DFT results

[r²SCAN+rVV10] TeP2O6Cl2 (P-3, No. 147): calculated VBM–CBM gap = 4.1 eV
[HSEsol] MgZr2N3 (Pnma, No. 62), (001) surface plane, t_film = 9.5 Å: calculated VBM–CBM gap = 0.0 eV